Computed values

formula  case  functional  remark  harmonic vibrational frequency (intensity-weighted average) [cm⁻¹]
hydroxylated (101) face of α-cristobalite SiO2 with 4.9 OH nm⁻² present as single silanols  band of the antisymmetric Si-C stretch of CH3 bonded to Si (mixed with the motion of the slab's own bonds; rock of CH3 bonded to Si; 2 modes per cell) at the reacting site before the step O-SiMe3* + ZrCl4 → O-ZrCl3* + SiMe3Cl (earlier: SiMe3(NMe2) binds at O-H and loses NMe2 as HNMe2), supercell cross-section 1.6 nm²  rev-vdW-DF2  such values missed their lab check in r2SCAN+rVV10; less sure, as it couples to atoms that were held  671